First-principles data

| Formula | System | Functional | Remark | Quadrupole interaction constant eQV_zz/h for zirconium-91 [MHz] | net spin within the atom's Voronoi cell [electrons] |
|---|---|---|---|---|---|
| monoclinic ZrO2 | Si substitutional on Zr complexed with a C substitutional on O (SiZr–CO), charge +1, spin 1/2, on the O site with 4 Zr at a mean 2.21 Å, about C1 symmetry, nucleus: Zr with 7 O at 2.02 to 2.41 Å, 3.39 Å from the atom with the most spin | DD-PBE0 on HSE06 geometries | this charge is never the stable one | -38.6 | 0.007 |